DFT results

Zn3Ga2O6 (R3m), -1% biaxial strain in the (0001) plane / MACE-MPA-0 (machine-learned potential) / E(ε) − E(0): 2.099 meV atom⁻¹ / average in-plane stress (tensile positive): -2.948 GPa
GaAlNP (P3m1), -3% biaxial strain in the (0001) plane / PET-OMat-S+D3(BJ) (machine-learned potential) / E(ε) − E(0): 17.32 meV atom⁻¹ / average in-plane stress (tensile positive): -6.333 GPa
GaAl3PAs3 (R3m), -2% biaxial strain in the (0001) plane / PET-MAD-S 1.6 (machine-learned potential) / E(ε) − E(0): 9.039 meV atom⁻¹ / average in-plane stress (tensile positive): -3.373 GPa
In4P3As (Cm), -1% biaxial strain in the (010) plane / GFN1-xTB (tight binding) / E(ε) − E(0): 1.709 meV atom⁻¹ / average in-plane stress (tensile positive): -1.016 GPa
TaNbP2 (Imm2), +1.5% uniaxial strain along [010] / LDA / E(ε) − E(0): 2.790 meV atom⁻¹ / longitudinal stress in uniaxial tension (+) or compression (−): 3.800 GPa
Ge2Bi3SbTe8, atomically thin sheet, -1.5% biaxial strain in its plane / PBEsol / E(ε) − E(0): 3.696 meV atom⁻¹ / average in-plane stress (tensile positive): -1.706 N/m
SnHgTeSe, atomically thin sheet, +0.75% uniaxial strain in its plane, at right angles to a shortest lattice vector / PET-OMat-S (machine-learned potential) / E(ε) − E(0): 0.302 meV atom⁻¹ / 2D uniaxial stress σ (positive in tension): 0.296 N/m
Co2Ni3Cu2 (R3m), -3% biaxial strain in the (0001) plane, other dimensions held / EAM (force field) / E(ε) − E(0): 27.65 meV atom⁻¹ / average in-plane stress (tensile positive): -14.46 GPa
ZrS (P4/nmm), -2.25% biaxial strain in the (001) plane / LDA (remark: doubtful) / E(ε) − E(0): 18.99 meV atom⁻¹ / average in-plane stress (tensile positive): -5.474 GPa
Si3Ge3N8 (Pm), -2.25% biaxial strain in the (001) plane / MACE-MPA-0 (machine-learned potential) / E(ε) − E(0): 14.87 meV atom⁻¹ / average in-plane stress (tensile positive): -9.420 GPa
zirconium silicon sulfide (P4/nmm), +1.6% uniaxial strain along [100] / PBEsol / E(ε) − E(0): 2.851 meV atom⁻¹ / longitudinal stress in uniaxial tension (+) or compression (−): 3.582 GPa
Ga4SeS3, atomically thin sheet, +1.6% uniaxial strain in its plane, at right angles to a shortest lattice vector / PET-OMat-S (machine-learned potential) / E(ε) − E(0): 1.527 meV atom⁻¹ / 2D uniaxial stress σ (positive in tension): 1.040 N/m